HSE06 with spin–orbit coupling predicts that electrons in CsMgI$_{3}$ (space group P6$_{3}$/mmc, #194) has a thermopower S with 1e+18 carriers/cm³ at 900 K of -610 μV/K, a thermopower S with 1e+19 carriers/cm³ at 900 K of -413 μV/K, a thermopower S with 1e+20 carriers/cm³ at 900 K of -224 μV/K and a thermopower S with 1e+21 carriers/cm³ at 900 K of -82 μV/K. r2SCAN+rVV10 and r2SCAN predicts that Ba4As2O (space group I4mm) has a maximum thickness-shear electromechanical coupling coefficient k² of 4.4 %, a largest thin-film piezoelectric coefficient e$_{31}$,f of 0.60 C/m² and a maximum thin-film energy harvesting figure of merit of 1.9 GPa. DFT-r2SCAN predicts that Nd(HCO$_{2}$)$_{3}$ (space group R3m, #160) (remark: signs depend on the cell's orientation) has an electro-optical coefficient r22 of -2.67 pm/V, an electro-optical coefficient r51 of -1.81 pm/V, an electro-optical coefficient r33 of 1.11 pm/V and an electro-optical coefficient r13 of -0.74 pm/V. r2SCAN with spin–orbit coupling gives holes in CdCl$_{2}$ (space group R$\bar{3}$m, #166) a thermopower S with 1e+18 carriers/cm³ at 900 K of 894 μV/K, a thermopower S with 1e+19 carriers/cm³ at 900 K of 696 μV/K, a thermopower S with 1e+20 carriers/cm³ at 900 K of 497 μV/K and a thermopower S with 1e+21 carriers/cm³ at 900 K of 299 μV/K.